Within HISS, a (100)-oriented In5Sr surface (No. 65) (7.0 Å film) (remark: doubtful: it includes the strain energy of another functional's geometry) is found to have a surface formation energy of 0.5 J/m2.

The (110) surface of Ga2PBi (I-42d) (4.2 Å film) was studied in WC (remark: doubtful: it includes the strain energy of another functional's geometry), where its surface formation energy equals 0.5 J/m2.

Within GGA-PBEsol, La2SeSO2 (Cmc21) is found to have an avg. NN distance (Se) of 2.263 Å.

a (101)-oriented Rh5W4Zn surface (No. 123) (10.9 Å film) was studied in HSEsol, where its calculated band gap Eg equals 0.0 eV.

Within DFT-LDA, a (100)-oriented Ge2Si surface (No. 5) (8.3 Å film, hydrogen-capped) is found to have an ionization potential (IP) of 4.8 eV.

Fe7NiRh2Ta2 (No. 6) (far pair) was studied in r²SCAN, where its DOS near EF (about ±0.4 eV) equals 0.789 states/eV per atom, its spin polarization near EF equals -43.59 %, its net magnetic moment of the simulation cell (spin only) equals 35.48 μ_B and its maximum site-projected spin moment equals 2.677 μ_B.

Within r²SCAN, Sb-site Cd (site 3 of 3) in La4Ni3Sb8 (No. 42) (1 in 16) is found to have a ΔE_sub of 1.7 eV.

D019 WIr3 (P63/mmc) was studied in BLYP, where its DOS near EF (about ±0.2 eV) equals 0.634 states/eV per atom.

Within GGA-PBEsol, a (100) film of CoFe2Ni2Pd (about 11 Å thick (on the ordered crystal's own axes)) is found to have a work function φ of 4.4 eV.

Within r²SCAN, MnPd10 (No. 12) is found to have an E_form of -0.2 eV/atom.

Within MS0, a neutral vacancy on the Au sublattice in AuLa2Sb4 (No. 115) (28-atom cell) is found to have a DOS near EF (about ±0.4 eV) of 0.435 states/eV per atom.

Within GGA-PBEsol, AlHg3Sr2 (No. 187) is found to have a calculated band gap Eg of 0.0 eV.

Within r²SCAN, the (10-10) surface of VAl5 (P6322) (12.6 Å film) (remark: doubtful) is found to have a work function φ of 3.9 eV.

Within PET-OMat-S (machine-learned potential), the (100) surface of Sc2Mn2CSi2 (I4/mmm) (3.8 Å film) is found to have a surface formation energy of 1.6 J/m2.

A neutral Sc vacancy (10-fold site) in Sc4CSb2 (I4/mmm) (35-atom cell) was studied in r²SCAN, where its DOS near EF (about ±0.4 eV) equals 0.647 states/eV per atom.

Within PET-MAD-S 1.6 (machine-learned potential), Au-site Sb in Au4Ti (No. 12) (1 in 24) is found to have a ΔE_sub of 1.0 eV.